## RuLa<sub>2</sub>N<sub>3</sub> [Immm, #71], O at the N position (next to 2 Ru), 1/15 substitution
DFT-PBEsol results
substitution energy: -2.8 eV

## PbTi<sub>2</sub>Ba<sub>3</sub>O<sub>9</sub> [Amm2, #38], neutral missing Ba atom (site 1 of 2), cell size N<sub>atoms</sub> = 30
DFT-PBEsol results
remark: doubtful: the moment doesn't fit the electron count, so bands are partly filled on this k-mesh
net spin moment of the cell: 1.354 μB
largest spin moment on one atom: 0.160 μB

## Ga<sub>4</sub>V<sub>2</sub>Hf [I4/mmm, #139]
DFT-PBEsol results
volume: 15 Å³/atom

## In4TeSe2S [Pm], neutral O interstitial, 32-atom cell, from the pure elements
SevenNet-0+D3(BJ) (machine-learned potential) results
formation energy: -1.9 eV

## Rh2PdSn [I4/mmm], neutral Pd vacancy, 32-atom cell, from the pure elements
OFR2 results
remark: doubtful: it includes the strain energy of another functional's geometry
formation energy: 1.1 eV

## Heusler AlCo<sub>2</sub>Ti [Fm-3m, #225], Y at the Ti position, 1/8 substitution
DFT (r2SCAN) results
lattice constant a: 5.848 Å
mean distance from the doped site to its 8 nearest neighbours: 2.639 Å
change in volume per atom: 2.564 %

## Sc2Si3 [Fdd2], Lu substituting for Sc, 1 in 12
HISS results
density of states within about 0.4 eV of the Fermi level: 0.272 states/eV per atom

## GaZn<sub>2</sub>NO<sub>2</sub> [Cmc2<sub>1</sub>, #36]
hybrid DFT (HSE06) results
lattice constant a: 9.654 Å
lattice constant b: 5.617 Å
lattice constant c: 5.243 Å
density: 5.758 g/cm³
mean distance to the nearest neighbour: 1.923 Å
mean distance from Zn to its 4 nearest neighbours: 2.013 Å